Calculated properties

* wurtzite InSb (space group P63mc), holes: r2SCAN+SOC (remark: The undoped crystal's own electrons and holes change the coefficient by 10 μV/K or more up to 10¹⁹ per cm³ at 300 K, up to 10¹⁹ at 600 K and up to 10¹⁹ at 900 K, and the second set's often at heavier doping and lower temperature too. Those values, of which some even have their sign reversed, hang on the gap, and on giving electrons and holes the same relaxation time. r2SCAN can close a real gap. HSE06 gives these bands a gap of 0.12 eV) Seebeck coefficient at 300 K (doping 1e+18 per cm³) 47 μV/K, Seebeck coefficient at 300 K (doping 1e+19 per cm³) 154 μV/K, Seebeck coefficient at 300 K (doping 1e+20 per cm³) 75 μV/K
* Sn2IF3 (space group Cmcm, orthorhombic), hole-type charge carriers: HSE06+SOC Seebeck coefficient at 600 K (doping 1e+18 per cm³) 584 μV/K, Seebeck coefficient at 600 K (doping 1e+19 per cm³) 388 μV/K, Seebeck coefficient at 600 K (doping 1e+20 per cm³) 214 μV/K, Seebeck coefficient at 600 K (doping 1e+21 per cm³) 126 μV/K
* SnGaMn (space group I4/mmm, tetragonal): r2SCAN meta-GGA highest phonon frequency 238 cm-1, mean phonon frequency 135 cm-1, Debye temperature of the mean phonon frequency 259 K, widest phonon gap 0 cm-1, zero point energy 25.1 meV/atom, isochoric specific heat at 298 K 0.295 J/(g K)
* spinel Sc2ZnO4: r2SCAN meta-GGA formation energy -3.18 eV per atom
* ZnLaAsSe (space group R-3m, rhombohedral): r2SCAN+rVV10 mean phonon frequency (La) 109 cm-1, mean phonon frequency (Zn) 121 cm-1, mean phonon frequency (As) 148 cm-1, mean phonon frequency (Se) 132 cm-1
* Ba(OH)2·H2O (space group Pmc21): r2SCAN and r2SCAN+rVV10 refractive indices for light polarised (along a) 1.687, refractive indices for light polarised (along b) 1.647, refractive indices for light polarised (along c) 1.623
* Ga3PSe3 (space group Pmn21, orthorhombic), at 600 K: r2SCAN meta-GGA lattice thermal conductivity 3.3 W/(m K), isotopically pure lattice thermal conductivity 3.4 W/(m K), lattice thermal conductivity in 100 nm grains 2.4 W/(m K), lattice thermal diffusivity 2.0 mm²/s, isochoric heat capacity 1.71 MJ/(m³ K), heat capacity weighted anharmonic linewidth percent of frequency 2.2
* ScKH2As2O8 (space group C2/c, monoclinic): r2SCAN meta-GGA rms displacement along one axis at 0 K (K) 0.070 Å, rms displacement along one axis at 0 K (Sc) 0.042 Å, rms displacement along one axis at 0 K (H) 0.134 Å, rms displacement along one axis at 0 K (As) 0.039 Å, rms displacement along one axis at 0 K (O) 0.066 Å